First-principles data

monoclinic HfO2 (P2_1/c), bromine-for-oxygen substitution, charge +2, spin 1/2, on the O site with 3 Hf at a mean 2.08 Å, about C1 symmetry, nucleus: O with 3 Hf at 2.09 to 2.16 Å, 4.42 Å from the atom with the most spin by DD-PBE0 on HSE06 geometries (remark: this charge is never the stable one) → ¹⁷O hyperfine coupling (Axx + Ayy + Azz)/3 -4.60 MHz, anisotropic ¹⁷O hyperfine coupling constant b (A∥ = a + 2b) -4.46 MHz, ¹⁷O NQCC -1.51 MHz, N↑ − N↓ in the atom's Voronoi cell 0.026 electrons
w-Al0.67Sc0.33N(0001) capacitor (Mo(110) electrodes, shorted, V = 0), 8 cation planes thick, ordered alloy with zigzag chains of the rarer cation, bcc Mo strained to fit the film, single domain, with 1/3 F added for each outermost cation at its top interface, polarized toward the top interface, at the interface that the polarization points toward by r2SCAN+rVV10 (remark: not checked against measurements) → areal density of F(film)–Mo(electrode) contacts 7.2 per nm², shortest contact distance between film F and electrode Mo atoms 2.13 Å, mean contact distance between the film's fluorine and the electrode's molybdenum atoms 2.22 Å, areal density of Sc(film)–Mo(electrode) contacts 12.1 per nm², shortest contact distance between film Sc and electrode Mo atoms 2.85 Å, mean contact distance between the film's scandium and the electrode's molybdenum atoms 3.54 Å
hydroxylated α-Al2O3(1-102) slab bearing 4.1 terminal and 4.1 bridged OH per square nanometer of surface, band of the bend of OH bonded to three Al (the 2nd highest in wavenumber of 4 such; one mode per cell) at the reacting site after the step O-H* + HfCl4 → O-HfCl3* + HCl, cell area 1.2 nm² by r2SCAN+rVV10 (remark: not checked against measurements; the product may have lower forms) → IR band intensity per simulation cell (electric field along the surface normal) 7.3 km/mol
a single Cl adatom on bare NiAl(110) by rev-vdW-DF2 (remark: the same calculation in r2SCAN+rVV10 missed its lab check on barriers) → ΔE_hop, easy direction 0.016 eV, ΔE_hop, second easiest direction 0.117 eV
Co-Al compound CoAl (Pm-3m), sheared along [001] on the (110) plane with hydrostatic pressure held at 8 GPa, remaining stresses relaxed, stress and strain referenced to the hydrostatically compressed crystal by r2SCAN (remark: run without spin, though a magnetic state lies lower at the highest stress) → relative volume change at 1.4% shear strain 0.0 %, relative volume change at 3.5% shear strain 0.1 %, relative volume change at 7% shear strain 0.4 %, relative volume change at 10.5% shear strain 0.8 %, relative volume change at 14% shear strain 1.4 %, relative volume change at 17.5% shear strain 2.0 %
amorphous indium gallium zinc oxide with an atomic ratio of In:Ga:Zn = 1:1:4, O atom (bonded to 1 In, 1 Ga and 2 Zn; 3.19 Å from the defect) at interstitial H (charge +1; as a hydroxyl; nearest metals Zn at 2.4 Å, Zn at 2.5 Å, Zn at 2.5 Å, Zn at 2.7 Å and In at 3.2 Å) by LAK on r2SCAN geometries (remark: such values missed their lab check; a learned potential made the glass) → ¹⁷O QCC (C_Q) -2.51 MHz
reaction Rh(cod)(Cp)* → Rh(Cp)* + cod* on Rh(211) precovered with 11.2 H per nm², 1.78 nm² cell, cod: 1,5-cyclooctadiene by rev-vdW-DF2 (remark: DFT didn't follow the whole path) → breaking Rh-C bond distance at the TS 3.09 Å, abs(ν_imag) at the TS, rigid slab 42 1/cm, q_ads(TS), net Bader charge -0.19 e, zero-point energy contribution to the forward activation barrier -0.16 eV
interstitial H near the interface of HfO2 on Ge(001), 0.2 Å into the amorphous HfO2 from interface 1, the upper (001) face of Ge against HfO2, bonded to 1 O at charge +1, bonded to 1 O at charge -1 by TASK (remark: one site in one model; includes a wider rearrangement of the stack; the H stays a proton, with its electrons on the stack's own atoms; its depth differs with its charge; the same calculation in HSE06 missed its lab check) → defect level (+1/-1) above EV of germanium 0.58 eV
aqueous [Ca(C3H2O4)(OH)(H2O)5]⁻, capped trigonal prismatic, singlet, ligand bound by 1 carboxyl O; ligand, in any protonation state: malonate by ωB97M-V/SMD//B3LYP-D4 with no outer waters → HOMO energy -9.590 eV, energy of the lowest unoccupied molecular orbital (which may be diffuse) 0.618 eV, ΔE_solv (continuum model) -337.0 kJ/mol, dipole moment μ about the centre of mass 14.57 D
amorphous indium zinc oxide with an atomic In:Zn ratio of 1:2, Zn atom (bonded to 4 O; 3.51 Å from the defect) at an O vacancy holding one H (charge -1; as H on metal; the missing O was bonded to 3 In and 2 Zn; nearest metals In at 1.8 Å, Zn at 2.1 Å, In at 2.3 Å, In at 2.8 Å and Zn at 2.9 Å) by LAK on r2SCAN geometries (remark: such values missed their lab check; a learned potential made the glass; it may ionize in a larger cell; metals trap two of the electrons, and in HSE06 such forms are almost never as stable as charge +1) → ⁶⁷Zn quadrupole coupling C_Q (eQV_zz/h) -17.6 MHz
bixbyite In2O3 (Ia-3), zinc-for-indium substitution neighboring a titanium-for-indium substitution, charge +1, spin 1/2, on the In site with 6 O at a mean 2.19 Å and the In site with 6 O at a mean 2.19 Å, about C1 symmetry, nucleus: In with 6 O at 2.15 to 2.26 Å, 2.26 Å from the atom with the most spin by HSE06 (remark: a lower, rearranged state exists; the isotropic part lacks core polarization) → ¹¹⁵In hyperfine A-tensor eigenvalue with the smallest absolute value -55.9 MHz, intermediate-magnitude principal value of the ¹¹⁵In hyperfine tensor -57.9 MHz, largest-magnitude principal value of the ¹¹⁵In hyperfine tensor -62.7 MHz
sinoite (Si2N2O), calcium hopping between interstitial positions, path: the lowest for long-range travel along one line, charge +2 by HSE06 (remark: not checked against measurements) → Em 1.01 eV, migration volume ΔVm = ∂Em/∂P 2.9 Å^3, strain derivative of the migration barrier for biaxial strain in the (001) plane (tensile positive) -36 meV/%, strain coefficient of the migration energy under uniaxial tension along [100] 26 meV/%